Simulation summary

r²SCAN gives a neutral O vacancy in La3AlO6 [Cmc21] a net moment change per monovacancy (ΔM_vac) of 0.00 Bohr magnetons.

r²SCAN+rVV10 predicts that a Vac_Zn^× center in HgZnTe2 [P-4m2] has a net moment change per monovacancy (ΔM_vac) of 0.00 Bohr magnetons.

r²SCAN predicts that a Vac_S^× center in Na2GeS3 [P21/c] has a net moment change per monovacancy (ΔM_vac) of 0.00 Bohr magnetons.

r²SCAN+rVV10 gives a neutral Sb vacancy in ScSbS3 [P21/m] a net moment change per monovacancy (ΔM_vac) of 0.00 Bohr magnetons.